DFT results

ordered Hf₀.₅Zr₀.₅O₂ (Pc, no. 7), point defect La_Hf, polar orthorhombic phase, Hf and Zr in alternate (001) planes, charge 0, spin 1/2, about C1 symmetry, nucleus: O with 2 Hf at 2.13 to 2.20 Å, 1 Zr at 2.27 Å and 1 O at 2.28 Å, with the most spin; DFT-HSE06 (remark: a lower, rearranged state exists; the defect's images may have set the spin's place); principal ¹⁷O hyperfine value (smallest in size): 30.4 MHz; principal ¹⁷O hyperfine value (middle in size): 31.8 MHz; principal ¹⁷O hyperfine value (largest in size): -237 MHz; core-polarization part of the isotropic ¹⁷O hyperfine coupling: 77.0 MHz
C-type Y₂O₃, point defect V_Y, charge +1, spin 1, on the Y site with 6 O at a mean 2.28 Å, about C1 symmetry, nucleus: O with 1 O at 1.32 Å and 2 Y at 2.58 to 2.62 Å, 3.84 Å from the atom with the most spin, mean of 2 alike; DFT-HSE06 (remark: the state is in doubt); principal ¹⁷O hyperfine value (smallest in size): 17.9 MHz; principal ¹⁷O hyperfine value (middle in size): 19.7 MHz; principal ¹⁷O hyperfine value (largest in size): -108 MHz; core-polarization part of the isotropic ¹⁷O hyperfine coupling: 34.7 MHz
baddeleyite-type HfO₂, point defect Feᵢ, charge -1, spin 1/2, about C1 symmetry, nucleus: O with 1 Fe at 2.02 Å and 3 Hf at 2.11 to 2.15 Å, 2.02 Å from the atom with the most spin; DFT-HSE06; principal ¹⁷O hyperfine value (smallest in size): -10.8 MHz; principal ¹⁷O hyperfine value (middle in size): -13.9 MHz; principal ¹⁷O hyperfine value (largest in size): -19.3 MHz; core-polarization part of the isotropic ¹⁷O hyperfine coupling: 2.24 MHz
ZnO, point defect Nᵢ, charge +2, spin 1/2, about Cs symmetry, nucleus: O with 4 Zn at 1.93 to 1.98 Å, 4.17 Å from the atom with the most spin, mean of 2 alike; DFT-HSE06 (remark: this charge is never the stable one); principal ¹⁷O hyperfine value (smallest in size): -1.66 MHz; principal ¹⁷O hyperfine value (middle in size): -1.72 MHz; principal ¹⁷O hyperfine value (largest in size): -3.92 MHz; core-polarization part of the isotropic ¹⁷O hyperfine coupling: 0.47 MHz
alpha-quartz SiO₂, point defect Oᵢ, charge +1, spin 1/2, about C1 symmetry, nucleus: O with 2 Si at 1.58 to 1.64 Å, 3.59 Å from the atom with the most spin; DFT-HSE06; principal ¹⁷O hyperfine value (smallest in size): 3.31 MHz; principal ¹⁷O hyperfine value (middle in size): 3.52 MHz; principal ¹⁷O hyperfine value (largest in size): -9.16 MHz; core-polarization part of the isotropic ¹⁷O hyperfine coupling: 3.16 MHz
sinoite (Si₂N₂O), nearest-neighbor C_N–C_N pair, charge +1, spin 1/2, about C1 symmetry, nucleus: O with 2 Si at 1.61 to 1.63 Å, 2.82 Å from the atom with the most spin; DFT-HSE06 (remark: this charge is never the stable one); principal ¹⁷O hyperfine value (smallest in size): 2.33 MHz; principal ¹⁷O hyperfine value (middle in size): 2.61 MHz; principal ¹⁷O hyperfine value (largest in size): -10.1 MHz; core-polarization part of the isotropic ¹⁷O hyperfine coupling: 3.20 MHz
beta-Ga₂O₃, point defect Mn_Ga, charge 0, spin 2, on the Ga site with 6 O at a mean 2.00 Å, about C1 symmetry, nucleus: O with 3 Ga at 1.84 to 2.03 Å and 1 Mn at 2.21 Å, 2.21 Å from the atom with the most spin; DFT-HSE06; principal ¹⁷O hyperfine value (smallest in size): -9.56 MHz; principal ¹⁷O hyperfine value (middle in size): -9.60 MHz; principal ¹⁷O hyperfine value (largest in size): -16.8 MHz; core-polarization part of the isotropic ¹⁷O hyperfine coupling: 1.49 MHz
corundum (Al₂O₃), point defect Y_Al, charge +1, spin 1/2, about C1 symmetry, nucleus: O with 4 Al at 1.87 to 2.01 Å, 2.49 Å from the atom with the most spin; DFT-HSE06; principal ¹⁷O hyperfine value (smallest in size): 3.66 MHz; principal ¹⁷O hyperfine value (middle in size): 3.72 MHz; principal ¹⁷O hyperfine value (largest in size): -42.8 MHz; core-polarization part of the isotropic ¹⁷O hyperfine coupling: 12.8 MHz
InGaZnO₄ (P2/m, no. 10), nearest-neighbor V_Zn–Hᵢ pair, Ga and Zn ordered in rows, charge 0, spin 1/2, about C1 symmetry, nucleus: O with 1 Ga at 1.94 Å and 3 In at 2.21 to 2.23 Å, 2.67 Å from the atom with the most spin; DFT-HSE06 (remark: this charge is never the stable one); principal ¹⁷O hyperfine value (smallest in size): 1.46 MHz; principal ¹⁷O hyperfine value (middle in size): 1.53 MHz; principal ¹⁷O hyperfine value (largest in size): -20.1 MHz; core-polarization part of the isotropic ¹⁷O hyperfine coupling: 5.88 MHz
anatase TiO₂ (I4₁/amd, no. 141), point defect N_O, charge 0, spin 1/2, about C2v symmetry, nucleus: O with 3 Ti at 1.92 to 1.99 Å, 3.12 Å from the atom with the most spin, mean of 2 alike; DFT-HSE06 (remark: this charge is never the stable one); principal ¹⁷O hyperfine value (smallest in size): 0.19 MHz; principal ¹⁷O hyperfine value (middle in size): 0.58 MHz; principal ¹⁷O hyperfine value (largest in size): -4.03 MHz; core-polarization part of the isotropic ¹⁷O hyperfine coupling: 1.17 MHz
monoclinic ZrO₂, nearest-neighbor V_O–V_O pair, charge +1, spin 1/2, on the O site with 4 Zr at a mean 2.21 Å and the O site with 3 Zr at a mean 2.09 Å, about C1 symmetry, nucleus: O with 3 Zr at 2.06 to 2.12 Å, 3.63 Å from the atom with the most spin; DFT-HSE06; principal ¹⁷O hyperfine value (smallest in size): -4.53 MHz; principal ¹⁷O hyperfine value (middle in size): -4.63 MHz; principal ¹⁷O hyperfine value (largest in size): -12.8 MHz; core-polarization part of the isotropic ¹⁷O hyperfine coupling: 1.99 MHz
MgO, point defect N_O, charge +2, spin 1/2, about C2v symmetry, nucleus: O with 6 Mg at 2.10 to 2.16 Å, 2.72 Å from the atom with the most spin, mean of 4 alike; DFT-HSE06 (remark: this charge is never the stable one); principal ¹⁷O hyperfine value (smallest in size): 1.25 MHz; principal ¹⁷O hyperfine value (middle in size): 1.36 MHz; principal ¹⁷O hyperfine value (largest in size): -11.5 MHz; core-polarization part of the isotropic ¹⁷O hyperfine coupling: 3.30 MHz